Calculated properties

the aqueous reaction Si(NHSiH₃)(NH₂)₂-NH₂ + OH⁻ (Si–N scission, SiN_x cluster model) (3 additional explicit H₂O, etchant at 1 mol L⁻¹, associative reaction path) was studied in DLPNO-CCSD(T)/CBS//B3LYP-D4 plus ωB97M-V/SMD solvation (remark: this method missed its lab check), where its Gibbs energy of the reactant complex relative to the separated reactants (25 °C) equals 30.2 kJ/mol, its Gibbs energy of the first transition state relative to the separated reactants (Si-O forms, 25 °C) equals 66.7 kJ/mol, its Gibbs energy of the first intermediate relative to the separated reactants (adduct, 25 °C) equals 36.5 kJ/mol, its Gibbs energy of the second transition state relative to the separated reactants (H transfer, 25 °C) equals 40.9 kJ/mol, its Gibbs energy of the second intermediate relative to the separated reactants (adduct, 25 °C) equals 21.5 kJ/mol and its Gibbs energy of the product complex relative to the separated reactants (25 °C) equals -34.0 kJ/mol.
Si–O bond cleavage in Si(OSiH₃)F₂-OSiH₃ (a cluster model of SiO₂) by HF in aqueous solution (6 additional explicit H₂O, etchant at 1 mol L⁻¹, associative reaction path) was studied in PBE0-D3(BJ)/SMD//B3LYP-D4 (remark: this method missed its lab check), where its Gibbs energy of the reactant complex relative to the separated reactants (25 °C) equals 39.7 kJ/mol, its Gibbs energy of the first transition state relative to the separated reactants (Si-F forms, 25 °C) equals 43.1 kJ/mol, its Gibbs energy of the first intermediate relative to the separated reactants (adduct, 25 °C) equals 13.9 kJ/mol, its Gibbs energy of the second transition state relative to the separated reactants (Si-O forms, 25 °C) equals 47.1 kJ/mol, its Gibbs energy of the second intermediate relative to the separated reactants (adduct, 25 °C) equals 43.4 kJ/mol and its Gibbs energy of the third transition state relative to the separated reactants (H transfer, 25 °C) equals 53.0 kJ/mol.
the aqueous cleavage of the Si-N bond of Si(NH2)2-NH in the ring Si(NH2)2NH(SiH2NH) (a cluster model of silicon nitride) by F⁻ (3 additional explicit H₂O, etchant at 1 mol L⁻¹, associative reaction path) was studied in r2SCAN-D4/SMD//B3LYP-D4 (remark: this method missed its lab check), where its Gibbs energy of the reactant complex relative to the separated reactants (25 °C) equals 27.3 kJ/mol, its Gibbs energy of the first transition state relative to the separated reactants (Si-F forms, 25 °C) equals 49.5 kJ/mol, its Gibbs energy of the first intermediate relative to the separated reactants (adduct, 25 °C) equals 13.4 kJ/mol, its Gibbs energy of the second transition state relative to the separated reactants (H transfer, 25 °C) equals 14.8 kJ/mol, its Gibbs energy of the second intermediate relative to the separated reactants (adduct, 25 °C) equals 11.5 kJ/mol and its Gibbs energy of the product complex relative to the separated reactants (25 °C) equals -65.7 kJ/mol.
Within DLPNO-CCSD(T)/CBS//B3LYP-D4 plus ωB97M-V/SMD solvation, the aqueous cleavage of the B-N bond of B(OH)2-NHBH2 (a cluster model of boron nitride) by HF (3 additional explicit H₂O, etchant at 1 mol L⁻¹, associative reaction path) (remark: this method missed its lab check) is found to have a Gibbs energy of the reactant complex relative to the separated reactants (25 °C) of 24.8 kJ/mol, a Gibbs energy of the first transition state relative to the separated reactants (B-F forms and H transfer, 25 °C) of 66.6 kJ/mol, a Gibbs energy of the first intermediate relative to the separated reactants (adduct, 25 °C) of 44.0 kJ/mol, a Gibbs energy of the second transition state relative to the separated reactants (H transfer, 25 °C) of 73.9 kJ/mol, a Gibbs energy of the second intermediate relative to the separated reactants (adduct, 25 °C) of 42.4 kJ/mol and a Gibbs energy of the product complex relative to the separated reactants (25 °C) of -17.0 kJ/mol.